monoclinic Cd8MgSnS2Te4Se4 [#10] by PET-OMat-S (machine-learned potential) -> formation energy -0.45 eV/atom
Fe6PtPdNi4 [P4mm] by LDA (remark: doubtful: it includes the strain energy of another functional's geometry) -> formation energy 0.01 eV/atom
tetragonal CaMg2CdTe4 [#139] by HSE06 -> formation energy -1.00 eV/atom
In4PbGe3Te4 [Pm] by HSE06+D3(BJ) (remark: doubtful: it includes the strain energy of another functional's geometry) -> formation energy -0.17 eV/atom
orthorhombic SnSi3C2Ge2 [#42] by BEEF-vdW (remark: doubtful: it includes the strain energy of another functional's geometry) -> formation energy 0.37 eV/atom
monoclinic Co3Ni8 [#12] by PBEsol -> formation energy 0.00 eV/atom
rhombohedral Cd2Zn2S3Te [#160] by PET-OMat-S (machine-learned potential) -> formation energy -0.59 eV/atom
cubic BaSrHg4 [#216] by PBEsol -> formation energy -0.45 eV/atom
monoclinic Bi3SbS2Te4 [#6] by r2SCAN+D3(BJ) -> formation energy -0.28 eV/atom
tetragonal Ta3Nb4 [#139] by SevenNet-l3i5 (machine-learned potential) -> formation energy -0.01 eV/atom
monoclinic AlGa4P2As3 [#8] by PET-OMAD-S+D3(BJ) (machine-learned potential) -> formation energy -0.33 eV/atom
BaInAs [Pnma] by LDA (remark: doubtful: it includes the strain energy of another functional's geometry) -> formation energy -0.89 eV/atom